Simulation summary

According to r2SCAN+D3(BJ)-ATM, Au1 F4 In1 in Cmmm has an atomic volume of 16.8 A^3/atom. At the DFT-PBE level, Ba1 Ga1 In2 Na1 P4 in P-42m shows an atomic volume of 28.6 A^3/atom. According to DFT-PBE, Fe2 Sb2 Sm1 in I4/mmm has an atomic volume of 21.7 A^3/atom. At the DFT-PBE level, V2Nb in P-3m1 shows an atomic volume of 15.5 A^3/atom.